First-principles data

We ran r²SCAN on a regular Si-Si bond with added H and OH near the interface of SiO2 on Si0.5Ge0.5(001) strained to Si (within Si0.5Ge0.5, 1.6 Å from interface no. 1) (remark: one site in one model; one charge is only metastable; a lower structure may be missing; its rebonding leaves an atom further out short of a bond; its depth differs with its charge; the same calculation in HSE06 missed its lab check) and found that its ε(+2/+1) − E_VBM, Si0.5Ge0.5 is -0.67 eV and its ε(+1/0) − E_VBM, Si0.5Ge0.5 is -0.85 eV.